Within r2SCAN meta-GGA, Zr₃VRu₄ [No. 123] is found to have a nearest-neighbour bond length d(V–Ru) of 2.68 Å and a nearest-neighbour bond length d(Zr–Ru) of 2.79 Å.

Within r2SCAN meta-GGA, Li₂PbGeO₄ [No. 31] is found to have a nearest-neighbour bond length d(Ge–O) of 1.75 Å, a nearest-neighbour bond length d(Li–O) of 1.94 Å and a nearest-neighbour bond length d(Pb–O) of 2.38 Å.

CoCrS₃ [No. 11] was studied in r2SCAN meta-GGA, where its nearest-neighbour bond length d(Co–S) equals 2.22 Å and its nearest-neighbour bond length d(Cr–S) equals 2.32 Å.

La₈MgAg₂ [No. 12] was studied in r2SCAN meta-GGA, where its nearest-neighbour bond length d(La–Ag) equals 3.18 Å and its nearest-neighbour bond length d(La–Mg) equals 3.31 Å.

Within r2SCAN+rVV10, Cs₂AgNdI₆ [No. 164] is found to have a nearest-neighbour bond length d(Ag–I) of 3.05 Å, a nearest-neighbour bond length d(Nd–I) of 3.10 Å and a nearest-neighbour bond length d(Cs–I) of 4.20 Å.

Rb₂NaBO₃ [No. 5] was studied in r2SCAN meta-GGA, where its nearest-neighbour bond length d(B–O) equals 1.39 Å, its nearest-neighbour bond length d(Na–O) equals 2.28 Å and its nearest-neighbour bond length d(Rb–O) equals 2.65 Å.

Within r2SCAN meta-GGA, Li4CrTi3S8 [Cm] is found to have a nearest-neighbour bond length d(Cr–S) of 2.41 Å, a nearest-neighbour bond length d(Ti–S) of 2.42 Å and a nearest-neighbour bond length d(Li–S) of 2.52 Å.

SrMg₄In₈ [No. 139] was studied in r2SCAN meta-GGA, where its nearest-neighbour bond length d(Mg–In) equals 3.02 Å, its distance between nearest indium atoms equals 3.14 Å and its nearest-neighbour bond length d(Sr–In) equals 3.55 Å.

Within r2SCAN meta-GGA, HfAuAl [No. 216] is found to have a nearest-neighbour bond length d(Au–Al) of 2.71 Å and a nearest-neighbour bond length d(Hf–Au) of 2.71 Å.

C₇H₁₁O₁₅S₂Sc₃ [No. 2] was studied in r2SCAN+rVV10, where its nearest-neighbour bond length d(H–O) equals 0.96 Å, its nearest-neighbour bond length d(H–C) equals 1.08 Å, its nearest-neighbour bond length d(C–O) equals 1.25 Å, its distance between nearest carbon atoms equals 1.38 Å, its nearest-neighbour bond length d(O–S) equals 1.44 Å and its nearest-neighbour bond length d(Sc–O) equals 2.03 Å.

Within r2SCAN+rVV10, TlScGeCl₆ [No. 149] is found to have a nearest-neighbour bond length d(Sc–Cl) of 2.50 Å, a nearest-neighbour bond length d(Ge–Cl) of 2.65 Å and a nearest-neighbour bond length d(Tl–Cl) of 3.14 Å.

Within r2SCAN meta-GGA, LaRhGa [No. 129] is found to have a nearest-neighbour bond length d(Rh–Ga) of 2.54 Å and a nearest-neighbour bond length d(La–Rh) of 3.10 Å.

TiCrAlC [No. 186] was studied in r2SCAN meta-GGA, where its nearest-neighbour bond length d(Cr–C) equals 1.99 Å, its nearest-neighbour bond length d(Ti–C) equals 2.09 Å and its nearest-neighbour bond length d(Cr–Al) equals 2.70 Å.

Within r2SCAN+U+rVV10, CuTcBr₆ [No. 12] is found to have a nearest-neighbour bond length d(Cu–Br) of 2.44 Å and a nearest-neighbour bond length d(Tc–Br) of 2.47 Å.

Within r2SCAN meta-GGA, Y₂MgCu₉ [No. 166] is found to have a distance between nearest copper atoms of 2.45 Å, a nearest-neighbour bond length d(Y–Cu) of 2.87 Å and a nearest-neighbour bond length d(Mg–Cu) of 2.91 Å.

Fe₄BiAs₁₂ [No. 204] was studied in r2SCAN meta-GGA, where its nearest-neighbour bond length d(Fe–As) equals 2.40 Å and its nearest-neighbour bond length d(Bi–As) equals 3.16 Å.